compound & space group & case & experimental value & theory & result \\
\hline
body-centered cubic Rb & - & - & resistivity 12.5 μΩ cm (bcc, 293.15 K) & r2SCAN & phonon-limited resistivity at 300 K 5 μΩ cm \\
Ti$_2$TaWN$_2$ & P4mm, no. 99 & - & - & r2SCAN & volume 12 Å³/atom \\
ZrTaSi & Ima2, no. 46 & - & - & vdW-DF2 & energy of formation -0.4 eV/atom \\
rutile GeO$_2$ & - & (001) plane strained biaxially by -3.6% & - & CHGNet 0.3.0 (machine-learned potential) & lowest optical phonon at the zone centre (negative if imaginary) 84.88 cm⁻¹ \\